Calculated properties

Crystal & Space group & Case & Method & Remark & Result \\
\hline
gaseous ZrMe4 & - & name: tetramethylzirconium & binary-encounter-Bethe (BEB) theory on G0W0 levels//ωB97X-D3(BJ) & not checked against measurements & peak electron-impact total ionization cross section (TICS) 19.2 Å²; incident electron energy at maximum ionization cross section 68 eV \\
clean p(2×2)-reconstructed Si$_{0.5}$Ge$_{0.5}$(100) surface with asymmetric dimers & - & Cl atom (in ClH2Si; bonded to Si) of reacted SiH2Cl2 (split into ClH2Si (on Ge) and Cl (on Si)), coverage 0.82 per nm² & r2SCAN ΔSCF on r2SCAN+rVV10 geometries & not checked against measurements; one random arrangement of the alloy; other products may be lower & Cl 2p3/2 core-level shift (CLS) from the line of Cl bound to Si in gas-phase SiH$_2$Cl$_2$ -1.88 eV; initial-state component of the Cl 2p3/2 binding energy shift with respect to Cl bound to Si in gaseous SiH$_2$Cl$_2$ 0.08 eV; final-state term of ΔBE(Cl 2p3/2) vs. gas-phase SiH$_2$Cl$_2$ (reference Cl bonded to Si) -1.96 eV \\
monoclinic HfO2 & P21/c & Mg on Hf's site next to W on Hf's site, charge -2, spin 1, about C1 symmetry, nucleus: O with 1 W at 1.96 Å, 1 Hf at 1.99 Å and 1 Mg at 2.17 Å, 1.96 Å from the atom with the most spin & r2SCAN on HSE06 geometries & - & oxygen-17 quadrupole coupling constant (QCC) -2.51 MHz; site spin magnetisation (Voronoi-cell integration) 0.069 electrons \\
a single Fe adatom on bare AlN(10-10) & - & - & transition-state theory on rev-vdW-DF2 with r2SCAN+rVV10's prefactor & the same calculation in r2SCAN+rVV10 missed its lab check on barriers & adatom hop rate per path along the second-easiest diffusion direction at 25 °C 1.6e-08 s⁻¹; adatom hop rate per path along the second-easiest diffusion direction at 100 °C 0.00022 s⁻¹; adatom hop rate per path along the second-easiest diffusion direction at 250 °C 11 s⁻¹; adatom hop rate per path along the second-easiest diffusion direction at 400 °C 4700 s⁻¹ \\
3C-SiC & - & Mn on the Si site, 3C polytype, charge -2, spin 5/2, about Td symmetry & DD-PBE0 on HSE06 geometries & - & total carbon spin population 0.39 electrons; total manganese spin population 4.11 electrons; total silicon spin population 0.50 electrons \\
InAl$_7$N$_8$ & Cm & Nb on the Al site, an ordered alloy, on the 4b site with 4 N neighbours at a mean 1.90 Å & HSE06 & - & highest stable charge state 2 e; lowest stable charge state 0.00 e \\
distorted cubic TaN(100) without adsorbates & - & Cl atom (bonded to Ta of the surface) of adsorbed atomic Cl, coverage 0.65 per nm² & PBEsol ΔSCF on r2SCAN+rVV10 geometries & its lab check passed, but had no case like this; the thin slab distorts; the surface is metastable, as it has a lower form; the slab is probably too thin, so it may be 0.4 eV off & E$_B$(Cl 2p3/2) (E$_F$ = 0, calibrated to one experimental line) 198.43 eV \\
SiH$_3$SiH$_2$SiH$_2$ adsorbed on Si-terminated CoSi$_2$(111) precovered with 9.0 Cl per nm² & - & 1.12 nm² cell & rev-vdW-DF2 & the surface itself rearranges; the layer rearranges into a higher form than its reference, and a lower one may exist; may include a further rebuilding of the surface & minimum adsorbate–surface Si–Co distance 2.40 Å; longest Si-H bond length in the adsorbate 1.50 Å; longest silicon-silicon bond length in the adsorbate 2.37 Å \\
thermal ALD of RuAl on Al/Ru-terminated RuAl(110) from Ru(EtCp)2, then AlH(CH3)2 & - & doses: 10 Pa for 2 s then 100 Pa for 10 s, with 5 s purges & a mean-field microkinetic model on RPBE//rev-vdW-DF2 (worse than guessing on published processes) & this model missed its lab check; the model has no sink for the precursor's carbon, so any that stays limits growth; no growth of RuAl, with solid C favoured; that may be false, as this functional puts deposition too far uphill & net Al growth per cycle at 400 °C 0.00 atoms/nm²; net Ru growth per cycle at 400 °C 0.00 atoms/nm² \\
amorphous Ga-Zn mixed oxide with a molar Ga-to-Zn ratio of 2:1 & - & O atom (bonded to 2 Ga and 1 Zn at 1.85 to 1.90 Å) (the higher in coupling of 2 such), defect-free, quenched sample 3 & LAK on r2SCAN geometries & such values missed their lab check; a learned potential made the glass & C_Q(¹⁷O) 5.30 MHz \\
amorphous InGaZnO_x (In/Ga/Zn molar ratio 1/4/1) & - & O atom (bonded to 3 Ga; 3.02 Å from the defect) at interstitial H (charge +1; as a hydroxyl; nearest metals Ga at 2.4 Å, Ga at 2.4 Å, Ga at 2.8 Å, Zn at 2.9 Å and Ga at 3.0 Å) & HSE06 on r2SCAN geometries & such values missed their lab check; a learned potential made the glass; the sign means little, as η is near 1 & C_Q(¹⁷O) 3.42 MHz \\
reaction IrCp(CO)2(g) + 15/7 AlH(CH3)2(g) → IrAl(s) + 8/7 AlCp(g) + 2 CO(g) + 25/7 CH4(g) & - & - & r2SCAN+rVV10//rev-vdW-DF2 & this method missed its lab check, putting depositions too far uphill & electronic energy of reaction -2.86 eV; Gibbs free energy change at 200 °C for gaseous reactants and products each at 1 bar -4.36 eV; Gibbs free energy change at 300 °C for gaseous reactants and products each at 1 bar -4.69 eV; Gibbs free energy change at 400 °C for gaseous reactants and products each at 1 bar -5.01 eV \\